Task: estimate the r2SCAN result for the (0001) surface plane of Rh3Sn2Bi intermetallic in No. 189.
Answer: surface energy 0.59 J/m2

Q: What does r2SCAN give for TbZrSe2 (terbium zirconium selenide) in No. 166 (remark: 4f moments left out)?
A: The largest atomic moment is 0.43 μB, the magnetisation is 0.00 T, the size of the spin polarisation at Fermi level is 0.00 % and the lead of parallel spins over the best other order is -6 meV per magnetic atom.

Q: What does r2SCAN give for ScMnFe4 intermetallic in No. 216?
A: The bulk modulus is 110 GPa.

Q: What does r2SCAN give for AgMnSe2 (silver manganese selenide) in No. 8?
A: The density is 6.13 g/cm³, the energy above competing phases is 35 meV/atom, the cohesive energy is 3.29 eV/atom and the states at Fermi level is 0.34 per eV per atom.

Task: estimate the r²SCAN+rVV10 result for TiPoTe in No. 156.
Answer: shear modulus 18 GPa and Young's modulus 46 GPa

Q: What does TASK give for InZnHgAgSeS3 in No. 1?
A: The calculated band gap is 1.34 eV.

Q: What does PBEsol give for ordered Ta0.25Nb0.75C in No. 65?
A: The density is 9.58 g/cm³, the energy above competing phases is 14 meV/atom and the states at Fermi level is 0.34 per eV per atom.

Task: estimate the r2SCAN result for YNiAlSi (yttrium nickel aluminum silicide) in No. 63.
Answer: formation energy -0.78 eV/atom

Q: What does r2SCAN give for InPt3Fe9LaSrSb36 in No. 143?
A: The density is 8.23 g/cm³, the energy above competing phases is 34 meV/atom and the cohesive energy is 3.30 eV/atom.

Task: estimate the r²SCAN+rVV10 result for In4GaN5 in P21.
Answer: formation energy -0.25 eV/atom

Task: estimate the r²SCAN+rVV10 result for KNaSn2Cl6 in R3.
Answer: static dielectric constant 10.3

Q: What does phonons at Γ and the response to a field (r²SCAN+rVV10) give for CdTe (cadmium(II) telluride) in No. 181?
A: The static permittivity, as AMSET was given it is 17.7 and the polar phonon's effective energy is 12 meV.

Q: What does r²SCAN+rVV10 give for MoAgIO6 in No. 113?
A: The density is 5.55 g/cm³ and the cohesive energy is 4.18 eV/atom.

Q: What does r2SCAN give for the (3 1 1) surface plane of Sc2Rh6B (scandium rhodium boride) in No. 225?
A: The work function is 4.18 eV.

Q: What does HSE06 give for GaAlB2O6 in No. 148?
A: The calculated least direct gap is 7.06 eV, the calculated band gap with spin-orbit coupling is 7.06 eV, the density is 4.33 g/cm³ and the energy above competing phases is 12 meV/atom.

Task: estimate the r²SCAN+rVV10 result for SnPbGe2Te4 in No. 160.
Answer: volume 30.0 Å³/atom